1. amorphous Si38S33Se29: r²SCAN (remark: a learned potential made the glass) dielectric constant κ (static) 5.71
2. a-Si-B-O-N (cation ratio Si:B = 64:36, N/(N+O) = 0.5): r²SCAN with HSE06's shift (remark: a learned potential made the glass) calculated Tauc bandgap Eg 5.07 eV, RI at 633 nm 1.714
3. a-Ga₀.₅₂Ge₀.₂₈W₀.₂Ox: r²SCAN (remark: a learned potential made the glass) dielectric constant κ (static) 8.99
4. a-Zr₀.₄₉Ti₀.₄₆Al₀.₀₅Ox: r²SCAN+rVV10 (remark: a learned potential made the glass) mass per unit volume 4.726 g/cm³, elastic modulus 128 GPa, average number of nearest neighbors per cation 6.11, mean bond length 2.044 Å, formation energy per atom -3.47 eV/atom